an independent-particle absorption spectrum (r²SCAN, shifted to HSE06's gap) gives K₄CdP₂ (R3̄m, #166) a calculated absorption onset offset E_onset − E_g of 0.67 eV.